formula  space group  functional  result
cerium plutonium oxide Ce₄PuO₁₀  I4/mmm, tetragonal  r²SCAN+U  closest Pu–O contact distance 2.34 Å; closest Ce–O contact distance 2.35 Å
Ca-Zn-Ga compound CaZn₆Ga₆  Immm, orthorhombic  r2SCAN  shortest Ga–Ga bond length 2.60 Å; shortest Zn–Zn bond length 2.64 Å; closest Zn–Ga contact distance 2.66 Å; closest Ca–Ga contact distance 3.15 Å
CaY5Se6  C2/m  r2SCAN  closest Ca–Se contact distance 2.88 Å; closest Y–Se contact distance 2.88 Å
La-Y-Pt compound LaY₃Pt₂  Pmc2₁, orthorhombic  r2SCAN  closest Y–Pt contact distance 2.81 Å; closest La–Pt contact distance 2.89 Å
PdCu3Al2  Fddd  r2SCAN  shortest Cu–Cu bond length 2.46 Å; closest Cu–Al contact distance 2.55 Å; closest Pd–Cu contact distance 2.58 Å
Ta-Ni-Pt compound TaNiPt₂  I4/mmm, tetragonal  r2SCAN  shortest Pt–Pt bond length 2.72 Å; closest Ta–Ni contact distance 2.72 Å
Fe-Co-Pt compound Fe₂CoPt₉  P4/mmm, tetragonal  r2SCAN  closest Fe–Pt contact distance 2.72 Å; closest Co–Pt contact distance 2.74 Å; shortest Pt–Pt bond length 2.74 Å
cesium chromium plutonium chloride CsCrPuCl₆  C2, monoclinic  r²SCAN+U+rVV10  closest Cr–Cl contact distance 2.40 Å; closest Pu–Cl contact distance 2.67 Å; closest Cs–Cl contact distance 3.42 Å